TiHfO$_4$ [Pmn2$_1$] / GGA-PBEsol / maximum first-shell bond length around hafnium: 2.079 Å
Ni$_3$Co$_3$Fe$_2$ [Pmmm] / GGA-PBEsol / mean atomic volume: 11 Å^3/atom